At the HSE06 on r²SCAN geometries level, an O atom (bonded to 1 In, 1 Ga and 1 Zn; 2.80 Å from the defect) at an O vacancy holding two H (charge 0; as two H on metals; the missing O was bonded to 1 In, 1 Ga and 2 Zn; nearest metals Ga at 1.9 Å, Zn at 2.2 Å, In at 2.4 Å, Zn at 2.5 Å and Ga at 3.5 Å) in a-InGaZnO4 model prepared by cooling at 3 K/ps (remark: such values missed their lab check; a learned potential made the glass) shows a ¹⁷O quadrupolar coupling constant C_Q of 5.23 MHz.

According to rev-vdW-DF2, the band of the O-H stretch of OH bonded to three Mg (6 modes per cell) at the reacting site before the step O-H* + MoO2Cl2 → O-MoO2Cl* + HCl on hydroxylated MgO(111), with 13.1 bridging OH per nm² (0.9 nm² cell) has an average bond length for the stretching mode of 0.964 angstrom.